amorphous In-Ga-Zn oxide (In:Ga:Zn = 1:2:1), O atom (bonded to 2 Ga and 1 Zn at 1.84 to 1.97 Å), defect-free, quenched sample 2 by r2SCAN with semicore states (remark: such values missed their lab check; a learned potential made the glass; the sign means little, as η is near 1) → ¹⁷O NMR quadrupolar coupling parameter C_Q 5.50 MHz
amorphous InGaZnO4 of low density (5.53 g/cm³), O atom (neighbours Zn at 2.02 Å (which has 3 O), In at 2.14 Å (5 O), In at 2.26 Å (5 O), In at 2.30 Å (6 O); 2.39 Å from the defect) at an O vacancy holding one H (charge +1; as H on metal; the missing O was bonded to 1 In and 2 Zn; nearest metals Zn at 1.5 Å, Zn at 1.6 Å, In at 2.5 Å, Ga at 2.9 Å and Zn at 3.4 Å) by LAK on r2SCAN geometries (remark: such values missed their lab check; a learned potential made the glass; the sign means little, as η is near 1) → ¹⁷O NMR quadrupolar coupling parameter C_Q 1.78 MHz, electric field gradient asymmetry parameter 0.82
amorphous In-Ga-Zn oxide (In:Ga:Zn = 2:1:2), O atom (bonded to 1 In, 1 Ga and 1 Zn; 2.72 Å from the defect) at an O vacancy holding one H (charge -1; as H on metal; the missing O was bonded to 2 In and 2 Zn; nearest metals Zn at 2.0 Å, In at 2.1 Å, In at 2.3 Å, Zn at 2.4 Å and Ga at 2.7 Å) by HSE06 on r2SCAN geometries (remark: such values missed their lab check; a learned potential made the glass; it may ionize in a larger cell; metals trap two of the electrons, and in HSE06 such forms are almost never as stable as charge +1) → ¹⁷O NMR quadrupolar coupling parameter C_Q 5.70 MHz
amorphous In-Ga-Zn oxide (In:Ga:Zn = 1:3:6), O atom (bonded to 4 Zn; 3.62 Å from the defect) at interstitial H (charge -1; as a hydroxyl; nearest metals Zn at 2.4 Å, Zn at 2.4 Å, Zn at 2.6 Å, Zn at 2.7 Å and In at 2.7 Å) by r²SCAN (remark: such values missed their lab check; a learned potential made the glass; it may ionize in a larger cell; metals trap two of the electrons, and in HSE06 such forms are almost never as stable as charge +1; the sign means little, as η is near 1) → ¹⁷O NMR quadrupolar coupling parameter C_Q -1.28 MHz, electric field gradient asymmetry parameter 0.95
amorphous indium-zinc oxide (2:1 In:Zn), O atom (bonded to 2 In and 2 Zn; to 3 In and 2 Zn without the defect; 3.24 Å from the defect) at an O vacancy holding one H (charge -1; as H on metal; the missing O was bonded to 3 In; nearest metals In at 2.0 Å, In at 2.0 Å, In at 2.2 Å, In at 3.3 Å and In at 3.8 Å) by r²SCAN (remark: such values missed their lab check; a learned potential made the glass; the structure isn't a minimum in HSE06; it may ionize in a larger cell; metals trap two of the electrons, and in HSE06 such forms are almost never as stable as charge +1; includes a lasting rearrangement of the glass) → ¹⁷O NMR quadrupolar coupling parameter C_Q -2.75 MHz, electric field gradient asymmetry parameter 0.89
amorphous In-Ga-Zn oxide (In:Ga:Zn = 4:1:1), O atom (neighbours Ga at 1.82 Å (which has 4 O), Zn at 2.07 Å (5 O), In at 2.10 Å (6 O); 2.65 Å from the defect) at interstitial H (charge -1; as H on metal; nearest metals In at 1.7 Å, In at 2.1 Å, In at 3.1 Å, Ga at 3.2 Å and Ga at 3.4 Å) by r²SCAN (remark: such values missed their lab check; a learned potential made the glass; usually not the lowest form at this charge) → ¹⁷O NMR quadrupolar coupling parameter C_Q 6.17 MHz, electric field gradient asymmetry parameter 0.18
amorphous In-Ga-Zn oxide (In:Ga:Zn = 2:2:1), O atom (neighbours Ga at 1.81 Å (which has 4 O), Zn at 2.00 Å (5 O), In at 2.16 Å (5 O); 2.41 Å from the defect) at interstitial H (charge -1; as H on metal; nearest metals Zn at 1.6 Å, In at 2.1 Å, Ga at 2.7 Å, In at 2.8 Å and In at 3.3 Å) by LAK on r2SCAN geometries (remark: such values missed their lab check; a learned potential made the glass; usually not the lowest form at this charge; includes a lasting rearrangement of the glass) → ¹⁷O NMR quadrupolar coupling parameter C_Q -4.30 MHz, electric field gradient asymmetry parameter 0.24
amorphous gallium-zinc oxide (1:5 Ga:Zn), O atom (bonded to 1 Ga and 3 Zn at 1.88 to 2.28 Å), no defects, quench #1 by r2SCAN with semicore states (remark: such values missed their lab check; a learned potential made the glass) → ¹⁷O NMR quadrupolar coupling parameter C_Q 3.38 MHz
amorphous In-Ga-Zn-O (In:Ga:Zn = 1:1:2), O atom (bonded to 1 Ga and 2 Zn; 2.86 Å from the defect) at an O vacancy holding one H (charge +1; as H on metal; the missing O was bonded to 1 In and 3 Zn; nearest metals Zn at 1.8 Å, In at 2.1 Å, Zn at 2.3 Å, Zn at 2.5 Å and Zn at 3.6 Å) by r²SCAN (remark: such values missed their lab check; a learned potential made the glass) → ¹⁷O NMR quadrupolar coupling parameter C_Q 5.30 MHz, electric field gradient asymmetry parameter 0.44
amorphous In-Ga-Zn-O (In:Ga:Zn = 3:1:2), O atom (bonded to 2 Ga and 1 Zn; 3.15 Å from the defect) at an O vacancy (charge +2; the missing O was bonded to 2 In and 2 Zn; nearest metals Zn at 2.1 Å, In at 2.4 Å, In at 2.5 Å, Zn at 2.5 Å and In at 3.2 Å) by HSE06 on r2SCAN geometries (remark: such values missed their lab check; a learned potential made the glass) → ¹⁷O NMR quadrupolar coupling parameter C_Q 4.37 MHz
amorphous In-Ga oxide (In:Ga = 1:2), O atom (bonded to 2 In and 1 Ga; to 2 In and 2 Ga without the defect; 3.71 Å from the defect) at an O vacancy holding one H (charge -1; as H on metal; the missing O was bonded to 2 In and 1 Ga; nearest metals Ga at 1.5 Å, In at 2.0 Å, In at 2.4 Å, Ga at 3.0 Å and Ga at 3.4 Å) by LAK on r2SCAN geometries (remark: such values missed their lab check; a learned potential made the glass; metals trap two of the electrons, and in HSE06 such forms are almost never as stable as charge +1) → ¹⁷O NMR quadrupolar coupling parameter C_Q 4.37 MHz
amorphous In-Ga-Zn-O (In:Ga:Zn = 2:3:1), O atom (bonded to 2 In, 1 Ga and 1 Zn; 3.13 Å from the defect) at an O vacancy (charge 0; the missing O was bonded to 1 In and 2 Ga; nearest metals Ga at 1.4 Å, Ga at 1.7 Å, In at 2.3 Å, Ga at 3.5 Å and Zn at 3.6 Å) by LAK on r2SCAN geometries (remark: such values missed their lab check; a learned potential made the glass) → ¹⁷O NMR quadrupolar coupling parameter C_Q 2.57 MHz
amorphous In-Ga oxide (In:Ga = 3:1), O atom (bonded to 2 In and 2 Ga; to 1 In and 2 Ga without the defect; 2.66 Å from the defect) at an O vacancy holding two H (charge 0; as two H on metals; the missing O was bonded to 1 In and 2 Ga; nearest metals Ga at 1.9 Å, Ga at 2.0 Å, In at 2.3 Å, In at 3.2 Å and Ga at 3.2 Å) by LAK on r2SCAN geometries (remark: such values missed their lab check; a learned potential made the glass) → ¹⁷O NMR quadrupolar coupling parameter C_Q -2.21 MHz
amorphous In-Ga-Zn-O (In:Ga:Zn = 10:1:1), O atom (of a hydroxyl; neighbours Zn at 2.08 Å (which has 4 O), In at 2.18 Å (5 O), In at 2.35 Å (6 O); H at 0.985 Å; 0.99 Å from the defect) at interstitial H (charge +1; as a hydroxyl; nearest metals In at 2.5 Å, In at 2.7 Å, Zn at 2.7 Å, In at 2.9 Å and In at 3.1 Å) by HSE06 on r2SCAN geometries (remark: such values missed their lab check; a learned potential made the glass) → ¹⁷O NMR quadrupolar coupling parameter C_Q -5.22 MHz, electric field gradient asymmetry parameter 0.56
amorphous gallium-zinc oxide (1:1 Ga:Zn), O atom (bonded to 4 Zn at 1.94 to 2.11 Å), no defects, quench #2 by LAK on r2SCAN geometries (remark: such values missed their lab check; a learned potential made the glass) → ¹⁷O NMR quadrupolar coupling parameter C_Q -2.68 MHz
amorphous In-Ga-Zn-O (In:Ga:Zn = 1:3:2), O atom (bonded to 1 In, 1 Ga and 1 Zn at 1.80 to 2.02 Å), no defects, quench #7 by r²SCAN (remark: such values missed their lab check; a learned potential made the glass) → ¹⁷O NMR quadrupolar coupling parameter C_Q 5.37 MHz, electric field gradient asymmetry parameter 0.11
amorphous In-Ga-Zn-O (In:Ga:Zn = 4:2:3), O atom (bonded to 1 Ga and 2 Zn at 1.85 to 1.93 Å), no defects, quench #2 by HSE06 on r2SCAN geometries (remark: such values missed their lab check; a learned potential made the glass) → ¹⁷O NMR quadrupolar coupling parameter C_Q 6.00 MHz
amorphous indium-zinc oxide (1:2 In:Zn), O atom (bonded to 2 In and 2 Zn; 2.90 Å from the defect) at an O vacancy (charge 0; the missing O was bonded to 2 In and 2 Zn; nearest metals In at 2.0 Å, Zn at 2.0 Å, Zn at 2.1 Å, In at 2.4 Å and Zn at 3.4 Å) by HSE06 on r2SCAN geometries (remark: such values missed their lab check; a learned potential made the glass; it may ionize in a larger cell) → ¹⁷O NMR quadrupolar coupling parameter C_Q 3.66 MHz
amorphous In-Ga-Zn-O (In:Ga:Zn = 1:1:4), O atom (bonded to 4 Zn; 2.92 Å from the defect) at interstitial H (charge +1; as a hydroxyl; nearest metals Zn at 2.3 Å, Zn at 2.4 Å, Zn at 2.4 Å, Zn at 2.6 Å and Zn at 2.7 Å) by LAK on r2SCAN geometries (remark: such values missed their lab check; a learned potential made the glass; includes a lasting rearrangement of the glass) → ¹⁷O NMR quadrupolar coupling parameter C_Q 3.03 MHz
amorphous In-Ga-Zn-O (In:Ga:Zn = 2:1:1), O atom (bonded to 1 Ga and 2 Zn; 3.24 Å from the defect) at an O vacancy holding one H (charge +1; as H on metal; the missing O was bonded to 1 In, 1 Ga and 1 Zn; nearest metals Ga at 1.8 Å, In at 2.3 Å, Zn at 2.6 Å, Ga at 3.3 Å and Zn at 3.5 Å) by r²SCAN (remark: such values missed their lab check; a learned potential made the glass) → ¹⁷O NMR quadrupolar coupling parameter C_Q 4.36 MHz, electric field gradient asymmetry parameter 0.65
amorphous In-Ga-Zn oxide (In:Ga:Zn = 5:1:6), O atom (bonded to 3 In and 1 Zn; 2.72 Å from the defect) at an O vacancy holding two H (charge 0; as two H on metals; the missing O was bonded to 1 In and 3 Zn; nearest metals Zn at 1.9 Å, Zn at 1.9 Å, In at 2.1 Å, Zn at 2.2 Å and In at 3.6 Å) by LAK on r2SCAN geometries (remark: such values missed their lab check; a learned potential made the glass) → ¹⁷O NMR quadrupolar coupling parameter C_Q -1.39 MHz
amorphous gallium-zinc oxide (5:1 Ga:Zn), O atom (neighbours Ga at 1.88 Å (which has 5 O), Ga at 1.89 Å (4 O), Ga at 1.90 Å (4 O); 3.65 Å from the defect) at an O vacancy holding one H (charge +1; as H on metal; the missing O was bonded to 2 Ga and 1 Zn; nearest metals Ga at 1.9 Å, Ga at 2.0 Å, Ga at 3.2 Å, Ga at 3.3 Å and Zn at 3.5 Å) by HSE06 on r2SCAN geometries (remark: such values missed their lab check; a learned potential made the glass) → ¹⁷O NMR quadrupolar coupling parameter C_Q 4.94 MHz, electric field gradient asymmetry parameter 0.73
amorphous In-Ga-Zn-O (In:Ga:Zn = 5:1:3), O atom (bonded to 1 Ga and 2 Zn; 3.69 Å from the defect) at interstitial H (charge +1; as a hydroxyl; nearest metals Zn at 2.4 Å, In at 2.5 Å, In at 2.8 Å, In at 3.0 Å and In at 3.1 Å) by LAK on r2SCAN geometries (remark: such values missed their lab check; a learned potential made the glass) → ¹⁷O NMR quadrupolar coupling parameter C_Q 4.56 MHz
amorphous indium-zinc oxide (1:3 In:Zn), O atom (bonded to 2 In and 2 Zn; 3.41 Å from the defect) at an O vacancy (charge +2; the missing O was bonded to 4 In; nearest metals In at 2.2 Å, In at 2.5 Å, In at 2.6 Å, In at 2.6 Å and Zn at 2.9 Å) by HSE06 on r2SCAN geometries (remark: such values missed their lab check; a learned potential made the glass) → ¹⁷O NMR quadrupolar coupling parameter C_Q -3.25 MHz
amorphous indium-gallium oxide (1:5 In:Ga), O atom (bonded to 1 In and 2 Ga at 1.87 to 2.11 Å), no defects, quench #2 by r²SCAN (remark: such values missed their lab check; a learned potential made the glass) → ¹⁷O NMR quadrupolar coupling parameter C_Q 5.70 MHz, electric field gradient asymmetry parameter 0.39
amorphous In-Ga-Zn oxide (In:Ga:Zn = 3:1:1), O atom (neighbours Ga at 1.83 Å (which has 4 O), Zn at 2.02 Å (4 O), In at 2.22 Å (5 O), In at 2.41 Å (6 O); 3.08 Å from the defect) at an O vacancy (charge +2; the missing O was bonded to 2 In, 1 Ga and 1 Zn; nearest metals Zn at 2.1 Å, In at 2.5 Å, In at 2.5 Å, Ga at 2.7 Å and In at 3.5 Å) by HSE06 on r2SCAN geometries (remark: such values missed their lab check; a learned potential made the glass; includes a lasting rearrangement of the glass) → ¹⁷O NMR quadrupolar coupling parameter C_Q -3.92 MHz, electric field gradient asymmetry parameter 0.58
amorphous indium-zinc oxide (1:1 In:Zn), O atom (of a hydroxyl; neighbours In at 2.14 Å (which has 6 O), In at 2.19 Å (6 O), In at 2.39 Å (6 O); H at 0.989 Å; 0.99 Å from the defect) at an O vacancy holding two H (charge +2; as one H on metal and a hydroxyl; the missing O was bonded to 4 In; nearest metals In at 2.0 Å, In at 2.1 Å, In at 2.4 Å, In at 2.6 Å and In at 3.5 Å) by r²SCAN (remark: such values missed their lab check; a learned potential made the glass) → ¹⁷O NMR quadrupolar coupling parameter C_Q -4.78 MHz, electric field gradient asymmetry parameter 0.64
amorphous Ga$_{2}$O$_{3}$, O atom (bonded to 3 Ga; 3.78 Å from the defect) at an O vacancy holding one H (charge +1; as H on metal; the missing O was bonded to 3 Ga; nearest metals Ga at 1.8 Å, Ga at 2.0 Å, Ga at 2.3 Å, Ga at 3.1 Å and Ga at 3.2 Å) by r²SCAN (remark: such values missed their lab check; a learned potential made the glass) → ¹⁷O NMR quadrupolar coupling parameter C_Q 6.38 MHz, electric field gradient asymmetry parameter 0.22
amorphous indium-gallium oxide (2:1 In:Ga), O atom (bonded to 2 In and 1 Ga; 3.02 Å from the defect) at interstitial H (charge -1; as H on metal; nearest metals In at 1.9 Å, In at 1.9 Å, In at 2.8 Å, In at 3.0 Å and In at 3.3 Å) by LAK on r2SCAN geometries (remark: such values missed their lab check; a learned potential made the glass; usually not the lowest form at this charge; includes a lasting rearrangement of the glass) → ¹⁷O NMR quadrupolar coupling parameter C_Q 3.82 MHz